Calculated properties

| crystal | system | theory | remark | Fermi level above the amorphous Al$_2$O$_3$ VBM at which charge states +2 and 0 have equal formation energy [eV] |
|---|---|---|---|---|
| O-vacancy defect near the interface of an amorphous Al$_2$O$_3$ film on amorphous SiO$_2$ | 0.5 Å from interface 2 in a-Al$_2$O$_3$, coordinated by 3 Al | HISS | one site in one model; includes a wider rearrangement of the stack; not converged with the cell's size; a lower structure may be missing; the same calculation in HSE06 missed its lab check | 4.11 |